Computed values

GGA-PBEsol run on Ni diffusion along the Σ5(210)[001] STGB in fcc Rh (remark: the same calculation in r2SCAN missed its lab check) finished: migration barrier of the pair of substitutional Ni and a vacancy on Rh sites (along [001]) = 1.38 eV, migration barrier of the pair of substitutional Ni and a vacancy on Rh sites (along [1-20]) = 1.68 eV, migration barrier of the Ni interstitial or interstitialcy (along [001]) = 1.41 eV, migration barrier of the Ni interstitial or interstitialcy (along [1-20]) = 2.08 eV